optB86b-vdW predicts that a parallel bilayer of GaSe-type AlSe on HfSe2 in AbC BccB stacking (sites lettered from the bottom, anions in capitals, strained to a common lattice) (remark: not checked against measurements; sensitive to the choice of valence shells) has an energy relative to AbC AbbA stacking of 16.24 meV per unit cell and a distance from the top atomic plane of the lower layer to the bottom atomic plane of the upper layer of 3.239 Å. rev-vdW-DF2 predicts that a bilayer of GaSe-type GaInS2 (S-In-Ga-S from the bottom) on ZrS2 in AbC CaaC stacking (sites lettered from the bottom, anions in capitals, strained to a common lattice) (remark: not checked against measurements) has an energy relative to AbC AbbA stacking of 71.93 meV per unit cell, a distance from the top atomic plane of the lower layer to the bottom atomic plane of the upper layer of 3.528 Å and a ΔV (top vacuum − bottom vacuum) of 452.7 mV. rev-vdW-DF2 gives a parallel bilayer of GaSe-type AlSe on ZrS2 midway between AbC AbbA and AbC BccB stacking (sites lettered from the bottom, anions in capitals, strained to a common lattice) (remark: not checked against measurements; sensitive to the choice of valence shells) an energy relative to AbC AbbA stacking of 21.64 meV per unit cell and a distance from the top atomic plane of the lower layer to the bottom atomic plane of the upper layer of 3.202 Å. rev-vdW-DF2 in Quantum ESPRESSO on VASP's geometries gives a bilayer of GaSe-type GaInSe2 (Se-Ga-In-Se from the bottom) on ZrSe2 midway between AbC AbbA and AbC BccB stacking (sites lettered from the bottom, anions in capitals, strained to a common lattice) (remark: not checked against measurements; sensitive to the choice of valence shells) an energy relative to AbC AbbA stacking of 24.24 meV per unit cell. HSE06-D3(BJ) on r²SCAN+rVV10 geometries predicts that a bilayer of GaSe-type Ga2SeTe (Te-Ga-Ga-Se from the bottom) on ZrSe2 in AbC BccB stacking (sites lettered from the bottom, anions in capitals, strained to a common lattice) (remark: not checked against measurements; sensitive to the layer spacing, which this method didn't relax) has an energy relative to AbC AbbA stacking of 27.11 meV per unit cell. DFT-LDA predicts that a bilayer of GaSe-type GaInS2 (S-Ga-In-S from the bottom) on SnS2 midway between AbC AbbA and AbC BccB stacking (sites lettered from the bottom, anions in capitals, strained to a common lattice) (remark: not checked against measurements) has an energy relative to AbC AbbA stacking of 19.86 meV per unit cell, a distance from the top atomic plane of the lower layer to the bottom atomic plane of the upper layer of 3.016 Å and a ΔV (top vacuum − bottom vacuum) of -335.6 mV.